We ran r²SCAN+U on the Fe_Ti + Ti_Fe antisite pair in FeO₁₀P₂Ti₂ (P2₁/c, monoclinic) (charge: 0) and found that its formation energy of a close antisite pair is 1.34 eV.

We ran r2SCAN on Pd/V site exchange in D022 Pd₃V (charge: 0) and found that its formation energy of a close antisite pair is 0.50 eV.

We ran r²SCAN+rVV10 on As and O on each other's sites in claudetite (As2O3) (P21/c) (charge: 0) (remark: ends as another defect, in which an exchanged atom lies far from the site that it was given) and found that its formation energy of a close antisite pair is 8.66 eV.

When the Al_Ta + Ta_Al antisite pair in AlCaO₅Ta (C2/c, monoclinic) (charge: 0) is calculated with r2SCAN, the formation energy of a close antisite pair is 1.64 eV.

We ran r2SCAN on the Pd_Sn + Sn_Pd antisite pair in L12 Pd₃Sn (charge: 0) and found that its formation energy of a close antisite pair is 1.60 eV.

When Co and Nb on each other's sites in Ba3CoNb2O9 (P-3m1) (charge: 0) is calculated with r²SCAN+U, the formation energy of a close antisite pair is 1.10 eV.

We ran r2SCAN on Fe and Ge on each other's sites in YFe2Ge2 (I4/mmm) (charge: 0) and found that its formation energy of a close antisite pair is 2.30 eV.

When the P_Sn + Sn_P antisite pair in tetragonal tin monophosphide (charge: 0) is calculated with r2SCAN, the formation energy of a close antisite pair is 1.12 eV.